We ran G₀W₀@r2SCAN on defect chalcopyrite CdIn2Te4 (start: r²SCAN) and found that its least direct gap by G0W0 from r2SCAN is 1.87 eV and its excess of the least direct gap over the band gap by G0W0 from r2SCAN is 0.00 eV. When CdIn2Te4 (I-4) is measured, the smallest direct gap is 1.25 eV.
We ran HSE on RbPd2Se3 (space group P-3m1, #164) and found that its theoretical band gap is 1.26 eV.
We ran r²SCAN on Li3Au (space group Fm-3m, #225) and found that its energy of formation is -0.39 eV/atom.
We ran r²SCAN on La4Nb3O12(AsO4) (space group P-4) and found that its net moment is 0.00 μB/atom.
When CsAu(IO3)4 (space group P1, #1) is calculated with HSE06 with spin-orbit coupling, the valley splitting of the valence edge in HSE06 is 28 meV and the excess of the least direct gap over the band gap with spin-orbit coupling in HSE06 is 0.04 eV.
We ran DFT-LDA on BiCl3 (space group P63/m, #176) and found that its depth of absorption at 30.4 nm by TDDFT is 78.9 nm, its depth of absorption at 58.4 nm by TDDFT is 14.4 nm, its reflectance at 30.4 nm by TDDFT is 0.16 %, its reflectance at 58.4 nm by TDDFT is 5.7 % and its depth of absorption at 30.4 nm over that at 58.4 nm is 5.5.
When LiHCl2 (space group Fdd2, #43) is calculated with DFT-LDA, the depth of absorption at 30.4 nm by TDDFT is 441.5 nm, the depth of absorption at 58.4 nm by TDDFT is 14.0 nm, the reflectance at 30.4 nm by TDDFT is 0.19 %, the reflectance at 58.4 nm by TDDFT is 6.6 % and the depth of absorption at 30.4 nm over that at 58.4 nm is 31.5.
When AcAuHg (space group P-6m2, #187) is calculated with PBEsol with the coupling to phonons, the Sommerfeld coefficient γ is 5.55 mJ/(mol K²).
We ran phonons alone in PBEsol, at 300 K on ZrCuSiP (space group P4/nmm, #129) and found that its mean free path of electrons at 300 K is 21.9 nm.
We ran a thermal average over PBEsol's bands (fitted to HSE06's, with spin-orbit coupling) on zinc blende AlAs (space group F-43m, #216) (carriers: holes) and found that its holes' conductivity mass on HSE06's bands is 0.576 mₑ.
We ran r²SCAN on NiPdSi2 (space group Pmc21, #26) and found that its volume is 13.3 Å³/atom.
We ran HSE on BaAlSiH (space group P3m1, #156) and found that its theoretical band gap is 1.21 eV.